First-principles data

transition-state theory with Eckart tunneling on ωB97M-V//ωB97X-D3(BJ) run on the gas-phase reaction Ru(acac)2(CO) + cyclo[NHSiH2NHSiH2] → RuH(cyclo[NSiH2NHSiH2])(acac)2(CO), second reactant: a molecular model of a silazane ring of two Si; surface modeled: silicon nitride; acac: acetylacetonate (remark: not checked against measurements; the pair has a much lower bound form, so the molecule may stay on the site instead; a structure keeps a stray imaginary mode) finished: log10 per-collision reaction probability (HPL, 100 °C) = -32.4, log10 per-collision reaction probability (HPL, 200 °C) = -26.9, log10 per-collision reaction probability (HPL, 300 °C) = -23.2, log10 per-collision reaction probability (HPL, 400 °C) = -20.7